Simulation summary

Task: estimate the r2SCAN result for SrLa₄Ti₄O₁₅ [P321, No. 150].
Answer: high-frequency relative permittivity 5.57, frequency of the softest optical mode at the Brillouin-zone center 49 cm⁻¹, maximum phonon frequency ω_max at Γ (with NAC) 795 cm⁻¹ and mean wavenumber of the polar vibrational modes 108 cm⁻¹